Computed values

Calculations on a substitutional P impurity at the Si site next to a substitutional P impurity at the Si site in hafnon (HfSiO4) (charge +1, spin 1/2, about C1 symmetry, nucleus: O with 1 P at 1.60 Å and 2 Hf at 2.23 to 2.29 Å, 1.6 Å from the atom with the most spin) with HSE06 (remark: this charge is never the stable one) yield a site-projected net spin of p character (PAW sphere) of 0.017 electrons. Calculations on a substitutional Pd impurity at the Hf site in m-HfO2 (charge -1, spin 1/2, about C1 symmetry, nucleus: O with 3 Hf at 2.14 to 2.25 Å and 1 Pd at 2.16 Å, 2.16 Å from the atom with the most spin) with HSE06 yield a site-projected net spin of p character (PAW sphere) of 0.013 electrons. Calculations on a substitutional Zn impurity at the Zr site in monoclinic ZrO2 (charge -1, spin 1/2, about C1 symmetry, nucleus: O with 3 Zr at 2.15 to 2.24 Å and 1 Zn at 2.34 Å, 2.61 Å from the atom with the most spin) with HSE06 (remark: this charge is never the stable one) yield a site-projected net spin of p character (PAW sphere) of 0.036 electrons. With HSE06, we obtain for Ca on Al's site next to Si on Al's site in wurtzite AlN (P63mc) (charge +1, spin 1/2, about C1 symmetry, nucleus: N with 4 Al at 1.86 to 1.90 Å, 2.79 Å from the atom with the most spin) a site-projected net spin of p character (PAW sphere) of 0.041 electrons. Calculations on In on Ga's site next to Mg on Ga's site in β-Ga2O3 (C2/m) (charge 0, spin 1/2, on the Ga site with 6 O at a mean 2.00 Å and the Ga site with 6 O at a mean 2.00 Å, about C1 symmetry, nucleus: O with 3 Ga at 1.85 to 1.93 Å, 2.75 Å from the atom with the most spin) with HSE06 yield a site-projected net spin of p character (PAW sphere) of 0.029 electrons. Calculations on a substitutional Co impurity at the Ti site in anatase (TiO2) (charge -2, spin 3/2, about C2 symmetry, nucleus: O with 2 Ti at 1.83 to 1.91 Å and 1 Co at 2.03 Å, 2.03 Å from the atom with the most spin, mean of 2 alike) with HSE06 yield a site-projected net spin of p character (PAW sphere) of 0.018 electrons. With HSE06, we obtain for Mg on B's site next to Si on B's site in h-BN (P63/mmc) (at the measured lattice, charge +1, spin 1/2, about C1 symmetry, nucleus: N with 2 B at 1.43 to 1.44 Å and 1 Mg at 2.00 Å, with the most spin) a site-projected net spin of p character (PAW sphere) of 0.478 electrons. With HSE06, we obtain for a substitutional Si impurity at the Hf site next to a substitutional Al impurity at the Zr site in ordered Hf0.5Zr0.5O2 (Pc, #7) (polar orthorhombic phase, Hf and Zr in alternate (001) planes, charge 0, spin 1/2, about C1 symmetry, nucleus: O with 1 Si at 1.86 Å, 1 Hf at 2.10 Å and 1 Zr at 2.25 Å, 2.23 Å from the atom with the most spin) (remark: a lower, rearranged state exists) a site-projected net spin of p character (PAW sphere) of 0.204 electrons.